r2SCAN meta-GGA run on AlAs (110) with an Er overlayer finished: interfacial energy = -2.72 J/m2
r2SCAN+rVV10 with HSE06 band edges run on vertical HfNCl/WSi2N4 heterostructure of monolayers finished: band offset CBM(HfNCl) − CBM(WSi2N4) = -1.19 eV
r2SCAN+rVV10 with HSE06 band edges run on InSb (111)A [F-43m] contacted by Ti2AlN (0001) [P63/mmc] (remark: this method failed a lab check: a barrier's change between two metals on one substrate) finished: φ_Bp = 0.0681 eV
r2SCAN+rVV10 run on Te (10-10) [P3121]/AlInAs2 (001) [P-4m2] [zincblende (100)] junction finished: work of separation = 0.714 J/m2, minimum interfacial distance = 2.66 Å, interface dipole potential = 0.205 eV
r2SCAN meta-GGA run on ZnSe (110) with an Au overlayer finished: interfacial energy = 0.911 J/m2
r2SCAN+rVV10 run on NdCd (111) [Pm-3m]/TaSb2 (10-1) [C2/m] junction finished: work of separation = 2.27 J/m2, minimum interfacial distance = 2.97 Å, work function of NdCd minus that of TaSb2 = -2.31 eV
r2SCAN+rVV10 with HSE06 band edges run on Cmc21 Bi2GeO5(100) on Cmc21 Ge2ON2(110) finished: band offset VBM(Bi2GeO5) − VBM(Ge2ON2) = 0.0831 eV, band offset CBM(Bi2GeO5) − CBM(Ge2ON2) = -0.843 eV
HSE06 + spin-orbit coupling run on ZnS0.6875Te0.3125/Hg0.125Zn0.875S heterojunction, strained to GaAs (001) finished: band offset CBM(Hg0.125Zn0.875S) − CBM(ZnS0.6875Te0.3125) = -0.259 eV, band offset VBM(ZnS0.6875Te0.3125) − VBM(Hg0.125Zn0.875S) = 0.712 eV, calculated energy gap of ZnS0.6875Te0.3125 = 2.03 eV, calculated energy gap of Hg0.125Zn0.875S = 2.49 eV